First-principles data

Li2In2SiS6 (Cc); r²SCAN; Debye temperature ΘD from the average sound velocity 287.1 K
Ti5Ru6Al (Immm); r²SCAN; Debye temperature ΘD from the average sound velocity 509.1 K
KNaPH (P3m1); PBEsol; Debye temperature ΘD from the average sound velocity 278.0 K
CrRh2 (I4/mmm); PBEsol; Debye temperature ΘD from the average sound velocity 523.2 K
La3Au2Sn4 (C2/m); PBEsol; Debye temperature ΘD from the average sound velocity 215.3 K
LiHg2AlSe4 (I-4); PBEsol; Debye temperature ΘD from the average sound velocity 180.3 K
ZnNiO2 (Pmmm); rigid-ion Morse (force field); Debye temperature ΘD from the average sound velocity 636.6 K
HgAg4 (Immm); PBEsol; Debye temperature ΘD from the average sound velocity 200.8 K
BaSrO4 (C2/m); PBEsol+D3(BJ); Debye temperature ΘD from the average sound velocity 329.7 K
Ni2AuIn (P4/mmm); PBEsol; Debye temperature ΘD from the average sound velocity 319.3 K
Sr4Se3 (R-3m); rev-vdW-DF2; Debye temperature ΘD from the average sound velocity 221.7 K
BaCaBiBr (R-3m); PBEsol; Debye temperature ΘD from the average sound velocity 157.8 K